Relaxed structures from a DFT study of interstitial H in amorphous In-Hf oxide (In:Hf = 5:1)

They can include metastable forms and reference structures, such as a clean host or a free molecule. Learned potentials proposed many of the starting structures, and made any amorphous part.

A periodic cell (HHf10In50O95, charge +1), relaxed in r2SCAN:
156
Lattice="12.5342 0 0 0 12.5342 0 0 0 12.5342" pbc="T T T"
In 2.347 11.35 0.021
In 8.083 7.702 0.243
In 11.533 9.251 0.203
O 12.38 11.215 0.182
O 9.127 0.191 0.283
O 11.731 4.923 0.267
O 10.431 7.388 0.31
O 3.42 9.355 0.394
Hf 5.272 9.987 0.44
In 1.593 5.024 0.601
In 8.239 10.937 0.569
In 5.481 0.687 0.816
O 0.774 8.385 0.788
O 8.264 5.759 1.047
O 1.39 0.484 1.075
O 4.091 11.69 1.201
O 5.877 8.126 1.329
O 4.19 2.265 1.364
O 10.288 3.006 1.51
O 8.511 9.208 1.703
In 8.822 1.52 1.909
In 4.208 6.925 1.879
O 7.084 0.255 2.019
O 1.003 3.308 2
O 3.287 4.961 2.039
In 11.15 5.939 1.981
In 5.24 3.895 2.126
Hf 12.498 11.792 2.171
O 10.901 0.401 2.328
O 0.805 6.162 2.334
O 11.589 9.927 2.388
In 2.428 1.692 2.507
In 11.841 2.262 2.646
O 7.38 3.357 2.641
O 5.673 10.41 2.734
Hf 0.872 8.467 2.774
O 1.584 10.5 2.834
O 5.803 5.8 2.896
Hf 8.057 5.297 2.958
O 2.917 8.083 3.031
In 3.641 10.975 3.221
O 11.418 7.568 3.259
In 6.713 8.659 3.304
O 10.002 4.915 3.436
In 9.871 9.087 3.374
O 0.709 0.672 3.559
In 1.812 4.785 3.598
O 8.271 7.298 3.762
O 3.534 0.454 3.875
In 6.943 11.955 3.942
O 8.509 1.051 3.994
O 8.215 10.215 4.15
O 2.409 2.92 4.374
O 5.113 3.448 4.371
H 1.229 10.741 4.674
O 11.528 2.284 4.759
In 7.207 2.764 4.829
O 5.42 7.827 4.893
O 0.968 8.369 4.905
O 5.996 1.03 4.975
O 7.33 5.005 4.98
In 5.199 5.526 5.045
O 3.042 5.877 5.119
O 0.253 5.07 5.249
In 3.094 8.092 5.173
O 3.763 10.202 5.208
Hf 4.031 1.911 5.251
In 11.858 7.12 5.306
O 11.154 11.817 5.334
In 10.742 4.129 5.449
O 10.371 9.029 5.407
Hf 0.125 0.617 5.487
In 9.796 0.958 5.563
O 1.069 11.134 5.558
O 9.039 2.939 5.937
O 10.161 6.099 5.944
In 8.151 6.669 5.91
O 6.561 11.024 5.948
In 8.661 10.196 6.281
O 1.808 0.873 6.498
In 11.882 9.984 6.503
In 1.934 4.607 6.552
In 5.609 9.268 6.555
In 2.959 11.543 6.586
O 4.306 0.619 6.905
O 3.556 3.242 6.872
O 7.581 8.383 6.92
O 8.568 12.392 6.91
In 6.404 0.332 7.092
O 6.702 2.553 7.151
O 5.32 5.511 7.162
O 3.747 8.419 7.218
O 11.403 1.031 7.256
O 11.824 7.774 7.314
O 10.656 4.073 7.704
O 8.311 5.776 7.941
O 10.17 10.312 7.873
In 8.528 3.497 8.017
O 1.075 3.45 8.137
O 2.005 6.001 8.117
In 10.481 6.168 8.093
O 0.752 9.935 8.056
In 2.453 1.833 8.199
In 5.303 3.667 8.286
In 3.992 6.608 8.354
O 5.693 10.178 8.491
In 9.92 12.441 8.539
In 11.716 2.543 8.728
O 3.009 11.542 8.695
In 0.749 7.882 8.78
In 7.544 7.387 9.139
O 6.341 0.151 9.241
O 9.553 1.921 9.246
In 3.812 9.614 9.314
O 4.065 2.226 9.432
O 12.148 6.06 9.354
O 0.867 1.029 9.488
O 8.169 9.379 9.479
In 0.93 11.426 9.5
O 5.42 7.601 9.558
O 7.13 3.519 9.709
O 9.787 7.42 9.732
O 2.644 7.941 9.736
Hf 10.174 9.476 9.805
In 1.301 4.788 9.851
O 4.289 4.905 9.86
O 11.344 11.466 9.877
In 4.422 0.203 10.082
Hf 6.839 10.725 10.154
O 8.576 11.972 10.195
In 7.691 1.462 10.526
O 12.231 3.469 10.561
O 11.898 8.498 10.611
O 1.821 10.207 10.916
O 4.758 10.639 10.898
O 9.854 4.925 10.983
O 7.289 6.532 11.133
In 5.164 6.303 11.239
Hf 11.277 6.38 11.189
O 2.873 0.526 11.402
In 4.323 3.205 11.384
O 5.702 1.605 11.496
O 0.967 6.223 11.476
In 1.14 1.725 11.551
O 2.242 3.587 11.601
In 7.751 4.541 11.63
In 10.763 12.214 11.742
In 2.117 8.136 11.767
O 9.856 10.092 11.772
O 7.01 9.339 11.864
O 11.66 1.512 12.034
O 8.629 2.69 12.031
Hf 10.659 3.303 12.038
O 6.481 11.649 12.228
O 3.525 6.631 12.434
O 5.67 4.488 12.456

A periodic cell (HHf10In50O95, charge +1), relaxed in HSE06:
156
Lattice="12.5342 0 0 0 12.5342 0 0 0 12.5342" pbc="T T T"
In 2.375 11.362 0.008
In 11.552 9.236 0.207
O 12.376 11.199 0.196
O 9.178 0.108 0.35
O 11.728 4.901 0.284
O 10.466 7.374 0.331
In 8.02 7.68 0.283
O 3.419 9.393 0.39
Hf 5.276 10.003 0.46
In 8.276 10.863 0.492
In 1.549 4.982 0.613
In 5.491 0.701 0.803
O 0.794 8.376 0.788
O 1.416 0.445 1.092
O 8.238 5.754 1.053
O 4.107 11.707 1.2
O 4.201 2.267 1.375
O 5.888 8.152 1.371
O 10.277 2.953 1.515
O 8.538 9.191 1.689
In 8.869 1.442 1.942
In 4.216 6.922 1.866
O 0.997 3.284 1.997
O 3.27 4.968 1.999
In 11.16 5.957 1.987
O 7.048 0.364 2.054
In 5.236 3.896 2.127
Hf 12.525 11.777 2.179
O 0.792 6.135 2.344
O 10.937 0.395 2.359
O 11.6 9.915 2.39
In 2.436 1.685 2.497
In 11.849 2.253 2.656
O 7.364 3.394 2.677
Hf 0.885 8.463 2.779
O 5.672 10.435 2.752
O 5.774 5.798 2.895
O 1.595 10.487 2.861
Hf 8.05 5.31 2.971
O 2.923 8.053 3.023
In 3.642 11 3.225
O 11.428 7.573 3.278
In 6.709 8.687 3.332
O 10.005 4.929 3.418
In 9.878 9.091 3.375
O 0.72 0.666 3.574
In 1.837 4.79 3.597
O 8.262 7.319 3.766
O 3.541 0.462 3.873
In 6.945 11.972 3.929
O 8.528 1.03 4.013
O 8.213 10.225 4.137
O 2.437 2.923 4.327
O 5.123 3.462 4.381
H 1.225 10.715 4.723
O 11.524 2.291 4.763
In 7.207 2.773 4.808
O 5.418 7.845 4.896
O 0.996 8.34 4.897
O 6.011 1.042 4.976
O 7.326 5.042 4.991
In 5.201 5.534 5.046
O 3.045 5.875 5.118
Hf 4.036 1.926 5.238
In 3.114 8.098 5.159
O 3.744 10.215 5.201
O 0.267 5.068 5.259
In 11.883 7.118 5.309
In 10.737 4.139 5.435
O 10.368 9.054 5.408
O 11.143 11.832 5.363
Hf 0.114 0.615 5.488
In 9.79 0.972 5.593
O 1.052 11.119 5.595
O 9.028 2.957 5.918
O 10.177 6.107 5.935
In 8.177 6.691 5.905
O 6.558 11.024 5.948
In 8.652 10.21 6.267
O 1.796 0.872 6.497
In 11.852 9.996 6.526
In 1.931 4.639 6.569
In 5.615 9.269 6.566
In 2.964 11.565 6.566
O 4.304 0.624 6.881
O 3.521 3.243 6.857
O 7.59 8.4 6.898
O 8.561 12.395 6.916
In 6.399 0.343 7.071
O 6.693 2.564 7.152
O 5.278 5.491 7.154
O 3.757 8.412 7.203
O 11.386 1.047 7.262
O 11.837 7.755 7.312
O 10.636 4.084 7.691
O 8.321 5.799 7.933
O 10.145 10.321 7.877
In 8.511 3.513 7.994
O 1.058 3.465 8.141
In 10.491 6.169 8.086
O 0.677 9.924 8.1
In 2.426 1.853 8.18
O 2.015 5.999 8.15
In 5.283 3.664 8.268
In 3.995 6.619 8.346
O 5.684 10.147 8.506
In 9.896 12.442 8.554
In 11.691 2.561 8.708
O 2.999 11.524 8.669
In 0.737 7.882 8.801
O 6.314 0.141 9.213
O 9.522 1.925 9.198
In 7.563 7.387 9.154
In 3.802 9.633 9.319
O 4.042 2.221 9.406
O 12.146 6.059 9.366
O 0.87 1.019 9.469
O 5.448 7.553 9.535
O 8.171 9.38 9.499
In 0.922 11.427 9.499
O 7.129 3.528 9.694
O 9.795 7.413 9.72
O 2.642 7.97 9.737
Hf 10.184 9.461 9.797
In 1.279 4.784 9.86
O 4.301 4.883 9.851
O 11.325 11.485 9.881
In 4.404 0.211 10.059
Hf 6.827 10.73 10.152
O 8.539 12.003 10.211
In 7.663 1.486 10.473
O 12.208 3.452 10.546
O 11.9 8.482 10.618
O 1.818 10.23 10.917
O 4.762 10.665 10.894
O 9.853 4.923 11.02
O 7.297 6.521 11.144
In 5.183 6.269 11.207
Hf 11.277 6.372 11.207
O 2.86 0.533 11.383
In 4.317 3.201 11.361
O 5.678 1.588 11.468
In 1.138 1.725 11.508
O 0.985 6.202 11.492
O 2.234 3.576 11.588
In 7.757 4.526 11.632
In 2.144 8.138 11.778
O 9.884 10.071 11.751
In 10.792 12.207 11.76
O 6.999 9.328 11.867
O 11.683 1.506 12.035
O 8.637 2.665 11.984
Hf 10.652 3.284 12.05
O 6.498 11.633 12.266
O 5.675 4.461 12.433
O 3.599 6.692 12.409

A periodic cell (HHf10In50O95, charge -1), relaxed in r2SCAN:
156
Lattice="12.5342 0 0 0 12.5342 0 0 0 12.5342" pbc="T T T"
In 11.587 9.266 0.15
In 2.244 11.297 0.092
O 3.418 9.311 0.233
O 12.316 11.263 0.203
O 11.711 4.869 0.271
Hf 5.246 9.952 0.349
O 9.107 0.046 0.409
O 10.608 7.352 0.482
In 8.251 10.766 0.495
In 1.631 5.023 0.586
In 5.402 0.651 0.775
O 0.811 8.402 0.769
O 1.319 0.576 1.028
O 8.285 5.806 0.964
O 4.065 11.625 1.155
O 4.146 2.293 1.293
O 5.757 8.183 1.32
O 10.258 3.006 1.49
O 8.499 9.056 1.644
In 8.784 1.521 1.874
In 4.166 6.951 1.875
O 0.979 3.365 1.995
O 3.312 4.976 2.05
In 11.236 5.928 2.032
O 6.923 0.52 2.078
In 5.237 3.891 2.133
Hf 12.446 11.838 2.188
O 10.885 0.478 2.334
O 0.855 6.2 2.298
O 11.613 9.943 2.424
In 2.413 1.724 2.467
O 1.651 10.571 2.519
O 7.383 3.439 2.633
In 11.825 2.318 2.651
Hf 0.875 8.557 2.749
O 5.721 10.469 2.754
Hf 8.041 5.373 2.885
O 5.823 5.835 2.862
O 2.923 8.165 3.017
In 6.74 8.659 3.196
In 3.635 10.978 3.199
O 11.479 7.562 3.319
O 9.986 4.958 3.433
In 9.896 9.035 3.357
O 0.723 0.724 3.533
In 1.817 4.829 3.591
O 3.557 0.474 3.817
O 8.307 7.334 3.777
In 6.929 11.998 3.896
O 8.487 1.077 3.967
O 8.295 10.244 4.1
O 2.477 2.976 4.272
O 5.119 3.491 4.373
O 11.513 2.348 4.745
In 7.194 2.798 4.785
O 5.405 7.852 4.815
O 0.984 8.526 4.853
O 5.97 1.066 4.989
O 7.351 5.066 4.968
In 5.219 5.578 5.044
O 3.036 5.917 5.131
O 11.146 11.907 5.129
Hf 3.987 1.924 5.247
O 0.267 5.051 5.196
In 3.062 8.132 5.159
O 3.773 10.228 5.188
In 10.731 4.182 5.425
In 11.913 7.225 5.389
O 10.488 8.991 5.426
Hf 0.197 0.664 5.479
In 9.816 0.995 5.502
O 9.019 2.979 5.895
In 8.219 6.695 5.91
O 6.59 11.043 5.892
O 1.002 11.367 5.878
O 10.243 6.143 6.047
In 8.639 10.218 6.236
O 1.976 1.178 6.255
In 11.86 10.237 6.387
In 1.904 4.614 6.547
In 5.603 9.284 6.46
In 2.935 11.591 6.526
O 7.558 8.402 6.843
O 8.522 0.011 6.875
O 4.3 0.611 6.93
O 3.575 3.302 6.871
H 0.399 7.157 6.934
In 6.398 0.359 7.057
O 6.672 2.592 7.145
O 11.419 1.011 7.214
O 5.335 5.557 7.178
O 3.771 8.397 7.183
O 10.589 4.02 7.715
O 10.115 10.522 7.712
In 8.495 3.415 7.996
O 8.253 5.839 8.019
O 1.01 3.409 8.091
O 0.481 9.805 8.093
In 2.435 1.844 8.156
O 2.05 5.842 8.223
In 10.337 6.045 8.241
O 10.828 8.057 8.174
In 5.278 3.689 8.287
In 3.96 6.6 8.363
O 5.728 10.141 8.425
In 9.864 12.455 8.521
O 2.956 11.454 8.642
In 11.697 2.492 8.715
In 0.554 7.807 8.714
O 6.312 0.123 9.209
O 9.552 1.906 9.246
In 7.442 7.453 9.173
In 3.841 9.553 9.249
O 8.229 9.413 9.325
O 0.868 0.966 9.425
O 4.026 2.205 9.421
O 12.068 5.995 9.377
In 0.886 11.348 9.445
O 5.312 7.653 9.608
O 2.528 7.969 9.631
Hf 10.285 9.328 9.598
O 7.13 3.471 9.71
O 11.289 11.381 9.838
In 1.264 4.722 9.869
O 4.332 4.877 9.887
In 4.364 0.158 10.036
Hf 6.864 10.705 10.09
O 8.549 12.019 10.244
In 7.628 1.448 10.52
O 9.551 7.469 10.48
O 12.238 3.396 10.553
O 11.966 8.406 10.677
O 4.794 10.627 10.809
O 1.721 10.224 10.943
O 9.847 4.847 10.952
O 7.169 6.44 11.072
In 5.113 6.279 11.291
Hf 11.262 6.352 11.275
O 2.843 0.456 11.4
In 4.293 3.162 11.401
O 5.652 1.547 11.456
In 1.093 1.647 11.534
O 0.954 6.174 11.467
O 2.215 3.537 11.594
In 7.727 4.505 11.641
In 2.043 8.121 11.667
O 7.022 9.273 11.745
In 10.649 12.134 11.686
O 9.865 10.007 11.759
O 11.558 1.438 11.915
Hf 10.637 3.254 12.024
O 8.59 2.625 12.052
O 6.489 11.596 12.266
O 3.443 6.59 12.431
In 8.415 7.686 12.422
O 5.655 4.432 12.478

A periodic cell (HHf10In50O95, charge -1), relaxed in HSE06:
156
Lattice="12.5342 0 0 0 12.5342 0 0 0 12.5342" pbc="T T T"
In 2.282 11.304 0.072
O 3.409 9.342 0.218
In 11.602 9.255 0.155
O 12.327 11.245 0.219
O 11.697 4.864 0.284
Hf 5.247 9.954 0.333
O 9.138 0.02 0.389
In 8.27 10.752 0.446
O 10.615 7.353 0.5
In 1.601 4.993 0.595
In 5.433 0.651 0.776
O 0.819 8.383 0.771
O 1.357 0.537 1.036
O 8.266 5.81 0.97
O 4.095 11.624 1.157
O 4.173 2.271 1.323
O 5.743 8.227 1.366
O 10.254 2.963 1.493
O 8.515 9.076 1.635
In 8.842 1.445 1.888
In 4.175 6.944 1.863
O 0.978 3.332 1.983
O 3.296 4.974 2.02
In 11.235 5.938 2.041
O 6.959 0.514 2.067
In 5.227 3.891 2.132
Hf 12.484 11.819 2.191
O 10.912 0.455 2.329
O 0.838 6.16 2.305
O 11.63 9.935 2.431
In 2.421 1.715 2.464
In 11.833 2.298 2.649
O 1.669 10.553 2.558
O 7.355 3.467 2.656
Hf 0.89 8.551 2.756
O 5.726 10.502 2.824
Hf 8.023 5.387 2.892
O 5.796 5.832 2.857
O 2.925 8.122 3.007
In 6.742 8.691 3.213
In 3.65 10.996 3.212
O 11.484 7.567 3.325
O 9.978 4.972 3.419
In 9.906 9.046 3.36
O 0.721 0.721 3.54
In 1.832 4.825 3.594
O 3.552 0.475 3.822
O 8.297 7.357 3.768
In 6.94 12.012 3.9
O 8.499 1.074 3.971
O 8.317 10.257 4.105
O 2.488 2.972 4.244
O 5.119 3.503 4.385
O 11.498 2.358 4.735
In 7.19 2.81 4.765
O 5.398 7.862 4.814
O 1.019 8.474 4.846
O 5.98 1.083 4.977
O 7.345 5.103 4.975
In 5.218 5.58 5.045
O 3.041 5.907 5.13
In 3.088 8.124 5.144
Hf 3.984 1.932 5.243
O 0.277 5.048 5.208
O 3.752 10.232 5.196
O 11.127 11.934 5.164
In 10.723 4.194 5.403
In 11.923 7.24 5.389
O 10.524 9.006 5.423
Hf 0.184 0.675 5.485
In 9.805 1.017 5.521
O 9.004 3.001 5.879
In 8.231 6.719 5.906
O 6.596 11.056 5.895
O 0.978 11.379 5.913
O 10.251 6.152 6.032
In 8.633 10.233 6.228
O 1.967 1.181 6.262
In 11.829 10.271 6.42
In 5.608 9.293 6.451
In 2.92 11.601 6.519
In 1.898 4.639 6.563
O 7.566 8.435 6.782
O 8.516 0.035 6.881
O 4.298 0.602 6.9
O 3.548 3.302 6.867
In 6.391 0.37 7.042
H 0.377 7.156 6.964
O 6.666 2.595 7.147
O 11.412 1.038 7.219
O 5.308 5.534 7.17
O 3.787 8.383 7.172
O 10.562 4.029 7.705
O 10.082 10.53 7.72
In 8.486 3.406 7.986
O 8.265 5.887 8.02
In 2.412 1.866 8.149
O 0.994 3.424 8.096
O 0.434 9.814 8.118
O 2.063 5.832 8.248
In 10.348 6.049 8.214
O 10.804 8.056 8.203
In 5.264 3.678 8.269
In 3.964 6.598 8.349
O 5.723 10.119 8.418
In 9.847 12.459 8.528
O 2.955 11.43 8.629
In 11.678 2.512 8.703
In 0.531 7.827 8.741
O 6.285 0.113 9.188
O 9.542 1.905 9.223
In 7.456 7.436 9.223
In 3.847 9.543 9.226
O 8.215 9.392 9.329
O 0.885 0.961 9.423
O 4.016 2.188 9.4
O 12.054 6.004 9.387
In 0.885 11.351 9.445
O 5.32 7.615 9.597
O 2.514 7.993 9.632
Hf 10.268 9.332 9.619
O 7.137 3.466 9.696
O 11.278 11.411 9.837
In 1.236 4.726 9.874
O 4.347 4.845 9.876
In 4.352 0.15 10.012
Hf 6.851 10.702 10.075
O 8.512 12.021 10.221
In 7.616 1.45 10.499
O 12.215 3.396 10.537
O 9.536 7.484 10.53
O 11.958 8.399 10.686
O 4.793 10.618 10.791
O 9.841 4.855 10.982
O 1.692 10.239 10.953
O 7.161 6.423 11.094
In 5.112 6.24 11.266
Hf 11.249 6.355 11.289
O 2.852 0.456 11.387
O 5.646 1.532 11.448
In 4.294 3.146 11.374
In 1.111 1.64 11.519
O 0.964 6.155 11.479
O 2.215 3.521 11.586
In 7.726 4.49 11.642
In 2.058 8.123 11.674
O 7.025 9.263 11.745
In 10.703 12.137 11.706
O 9.899 10.022 11.751
O 11.599 1.444 11.931
O 8.599 2.62 12.014
Hf 10.635 3.249 12.03
O 6.494 11.58 12.267
O 3.487 6.627 12.416
In 8.409 7.673 12.449
O 5.649 4.404 12.461

A periodic cell (HHf10In50O95, charge +1), relaxed in r2SCAN:
156
Lattice="12.5342 0 0 0 12.5342 0 0 0 12.5342" pbc="T T T"
In 8.08 7.714 0.228
In 11.538 9.276 0.163
In 2.244 11.264 0.179
O 12.288 11.27 0.204
O 9.129 0.181 0.312
O 11.723 4.936 0.251
O 10.42 7.406 0.289
O 3.482 9.279 0.386
Hf 5.281 10.003 0.416
In 1.58 5.032 0.589
In 8.229 10.943 0.576
In 5.481 0.704 0.822
O 0.733 8.349 0.759
O 8.251 5.767 1.026
O 1.337 0.583 1.053
O 4.088 11.704 1.141
O 4.174 2.282 1.35
O 5.908 8.131 1.306
O 10.281 3.025 1.491
O 8.528 9.219 1.688
In 4.206 6.966 1.845
In 8.818 1.532 1.91
O 7.073 0.259 2.015
O 0.977 3.355 2.005
O 3.281 4.998 2.019
In 11.15 5.964 1.967
In 5.214 3.914 2.137
Hf 12.437 11.845 2.192
O 0.801 6.202 2.314
O 10.864 0.476 2.358
O 11.617 9.957 2.43
In 2.405 1.726 2.509
O 1.66 10.546 2.458
O 7.363 3.373 2.627
In 11.83 2.316 2.676
Hf 0.867 8.525 2.737
O 5.659 10.422 2.701
Hf 8.047 5.307 2.941
O 5.787 5.825 2.888
O 2.902 8.111 3.013
O 11.415 7.592 3.241
In 3.62 11 3.183
In 6.71 8.678 3.287
O 9.997 4.931 3.415
In 9.869 9.104 3.368
O 0.72 0.65 3.584
In 1.813 4.848 3.581
O 8.263 7.312 3.742
O 3.548 0.475 3.85
In 6.917 11.977 3.942
O 8.47 1.07 3.989
O 8.199 10.23 4.134
O 2.452 3 4.312
O 5.11 3.473 4.377
O 11.534 2.3 4.766
In 7.189 2.776 4.825
O 5.407 7.861 4.878
O 0.943 8.458 4.881
O 5.964 1.047 4.994
O 7.327 5.024 4.964
In 5.194 5.551 5.038
O 3.033 5.927 5.127
In 3.077 8.138 5.144
O 0.256 5.106 5.232
O 3.734 10.238 5.158
O 11.129 11.816 5.211
Hf 3.99 1.938 5.26
In 11.868 7.144 5.287
In 10.736 4.136 5.434
O 10.337 9.007 5.405
Hf 0.175 0.556 5.531
In 9.821 0.963 5.503
O 9.031 2.94 5.915
O 10.17 6.115 5.924
In 8.159 6.687 5.884
O 6.546 11.048 5.933
O 0.98 11.262 6.064
O 1.974 1.124 6.269
In 8.658 10.216 6.264
In 11.87 10.013 6.419
In 1.924 4.625 6.531
In 5.61 9.284 6.529
In 2.995 11.65 6.5
O 3.581 3.311 6.883
O 7.58 8.398 6.902
O 8.585 12.397 6.887
O 4.326 0.661 6.968
In 6.422 0.351 7.096
O 11.414 1.025 7.222
O 6.704 2.568 7.158
O 5.337 5.546 7.157
O 3.725 8.455 7.202
O 11.868 7.792 7.306
O 10.648 4.079 7.68
H 1.5 9.963 7.716
O 10.213 10.321 7.835
O 8.302 5.784 7.915
In 8.526 3.503 7.995
O 1.058 3.468 8.103
O 2 5.988 8.134
In 10.467 6.174 8.062
In 2.444 1.859 8.155
In 5.298 3.68 8.28
In 3.984 6.616 8.327
O 0.713 9.846 8.262
O 5.746 10.194 8.465
In 9.962 12.449 8.502
O 2.969 11.437 8.639
In 11.706 2.551 8.708
In 0.733 7.735 8.848
In 7.547 7.412 9.108
O 9.555 1.931 9.211
O 6.33 0.166 9.255
O 12.107 5.993 9.344
In 3.9 9.572 9.291
O 0.838 1.084 9.413
O 8.191 9.408 9.449
O 4.014 2.216 9.454
O 5.41 7.631 9.531
O 7.117 3.523 9.707
O 9.773 7.42 9.693
O 2.66 7.952 9.722
In 1.032 11.514 9.687
O 4.296 4.917 9.846
Hf 10.195 9.468 9.767
O 11.399 11.451 9.845
In 1.295 4.736 9.854
In 4.385 0.195 10.111
Hf 6.866 10.753 10.143
O 8.616 12.011 10.181
In 7.668 1.48 10.497
O 12.221 3.468 10.558
O 11.886 8.455 10.581
O 4.774 10.644 10.87
O 9.83 4.923 10.98
O 7.284 6.549 11.104
O 1.715 10.139 11.057
O 2.629 0.272 11.237
In 5.169 6.326 11.22
Hf 11.257 6.367 11.187
In 4.323 3.249 11.375
O 0.969 6.21 11.433
O 5.623 1.59 11.483
In 1.104 1.707 11.566
O 2.232 3.558 11.606
In 7.742 4.553 11.629
O 9.85 10.082 11.725
In 10.692 12.212 11.668
In 2.125 8.117 11.762
O 7.022 9.358 11.843
O 11.598 1.5 11.959
O 8.602 2.68 12.016
Hf 10.638 3.297 12.028
O 6.498 11.679 12.197
O 5.673 4.506 12.446
O 3.519 6.599 12.406

A periodic cell (HHf10In50O95, charge +1), relaxed in HSE06:
156
Lattice="12.5342 0 0 0 12.5342 0 0 0 12.5342" pbc="T T T"
In 11.567 9.264 0.153
In 2.273 11.269 0.167
O 12.282 11.258 0.214
O 11.716 4.921 0.269
O 10.447 7.398 0.302
In 8.043 7.689 0.257
O 9.171 0.101 0.371
O 3.478 9.32 0.377
Hf 5.288 10.015 0.433
In 8.27 10.865 0.495
In 1.54 4.995 0.604
In 5.484 0.715 0.808
O 0.752 8.335 0.76
O 8.225 5.761 1.031
O 1.358 0.559 1.054
O 4.101 11.715 1.145
O 5.91 8.157 1.345
O 4.179 2.284 1.358
O 10.265 2.977 1.497
O 8.552 9.197 1.676
In 4.213 6.957 1.837
In 8.856 1.462 1.936
O 7.033 0.376 2.048
O 0.966 3.331 2.006
O 3.261 5 1.986
In 11.159 5.981 1.976
In 5.206 3.909 2.145
Hf 12.464 11.834 2.19
O 0.787 6.172 2.326
O 10.897 0.468 2.378
O 11.634 9.951 2.436
In 2.407 1.723 2.501
O 1.675 10.539 2.476
In 11.828 2.308 2.687
O 7.341 3.408 2.664
Hf 0.88 8.526 2.741
O 5.663 10.45 2.721
O 5.755 5.818 2.888
Hf 8.037 5.319 2.953
O 2.909 8.083 3.004
In 3.626 11.024 3.189
O 11.423 7.599 3.257
In 6.71 8.705 3.307
O 9.996 4.948 3.401
In 9.879 9.111 3.364
O 0.724 0.645 3.593
In 1.831 4.849 3.584
O 8.252 7.329 3.747
O 3.546 0.485 3.845
In 6.92 11.995 3.926
O 8.486 1.056 4.006
O 8.203 10.242 4.117
O 2.464 2.997 4.283
O 5.11 3.48 4.392
O 11.523 2.313 4.77
In 7.184 2.782 4.806
O 5.407 7.88 4.877
O 0.974 8.428 4.871
O 5.974 1.056 4.994
O 7.321 5.057 4.975
In 5.193 5.553 5.041
O 3.037 5.924 5.127
In 3.099 8.141 5.129
O 0.268 5.107 5.248
O 3.707 10.249 5.154
O 11.111 11.842 5.246
Hf 3.985 1.941 5.256
In 11.892 7.149 5.292
In 10.73 4.15 5.426
O 10.343 9.038 5.4
Hf 0.163 0.563 5.533
In 9.811 0.983 5.534
O 9.017 2.963 5.899
O 10.187 6.128 5.92
In 8.18 6.706 5.879
O 6.549 11.047 5.924
O 0.957 11.266 6.087
In 8.653 10.232 6.245
O 1.963 1.119 6.279
In 11.842 10.041 6.436
In 5.623 9.285 6.531
In 2.975 11.651 6.497
In 1.922 4.649 6.551
O 4.321 0.645 6.941
O 3.551 3.306 6.878
O 7.593 8.415 6.878
O 8.579 12.398 6.894
In 6.413 0.355 7.075
O 11.402 1.041 7.235
O 6.695 2.571 7.161
O 5.3 5.525 7.15
O 3.748 8.446 7.19
O 11.88 7.787 7.307
O 10.63 4.089 7.671
H 1.465 9.977 7.721
O 10.197 10.329 7.839
O 8.31 5.806 7.907
In 8.511 3.516 7.975
O 1.046 3.48 8.113
In 10.477 6.178 8.057
In 2.42 1.873 8.15
O 2.009 5.988 8.163
In 5.281 3.674 8.263
In 3.988 6.621 8.322
O 0.689 9.847 8.274
O 5.75 10.173 8.467
In 9.943 12.45 8.513
O 2.96 11.415 8.629
In 11.685 2.566 8.698
In 0.732 7.736 8.858
In 7.562 7.408 9.121
O 6.316 0.157 9.232
O 9.529 1.932 9.17
In 3.909 9.576 9.279
O 0.845 1.073 9.414
O 4.002 2.206 9.432
O 12.107 6 9.353
O 5.429 7.596 9.513
O 8.192 9.404 9.464
O 7.118 3.529 9.691
O 9.779 7.414 9.681
O 2.657 7.982 9.722
In 1.028 11.508 9.685
O 4.308 4.896 9.837
Hf 10.201 9.456 9.76
O 11.384 11.466 9.848
In 1.269 4.731 9.865
In 4.38 0.197 10.094
Hf 6.859 10.756 10.138
O 8.592 12.031 10.196
In 7.651 1.498 10.449
O 12.189 3.466 10.544
O 11.886 8.443 10.582
O 4.785 10.653 10.859
O 9.824 4.926 11.017
O 7.289 6.537 11.111
O 1.688 10.152 11.071
O 2.641 0.274 11.232
In 5.185 6.295 11.192
Hf 11.257 6.358 11.202
In 4.316 3.241 11.354
O 5.606 1.574 11.461
O 0.985 6.189 11.45
In 1.112 1.69 11.553
O 2.222 3.539 11.596
In 7.742 4.537 11.629
O 9.88 10.066 11.71
In 10.715 12.212 11.683
In 2.149 8.123 11.769
O 7.023 9.345 11.847
O 11.618 1.498 11.956
O 8.61 2.658 11.971
Hf 10.63 3.284 12.039
O 6.511 11.659 12.232
O 5.674 4.48 12.422
O 3.583 6.655 12.388
